Simulation summary

When an In atom (bonded to 6 O; 3.42 Å from the defect) at interstitial H (charge -1; as H on metal; nearest metals Zn at 1.7 Å, Ga at 1.7 Å, Ga at 3.1 Å, In at 3.4 Å and In at 3.4 Å) in amorphous InGaZnO4 is calculated with r2SCAN meta-GGA (remark: not checked against measurements; a learned potential made the glass; usually not the lowest form at this charge; includes a lasting rearrangement of the glass; without the cell's charged background, about 0.2 eV higher per unit of positive charge; with the core hole its sign may differ), the initial-state In 1s binding-energy shift (relative to its element's mean in the defect-free film) is 0.26 eV and the initial-state In 1s binding-energy shift (relative to the same atom without the defect) is -0.05 eV.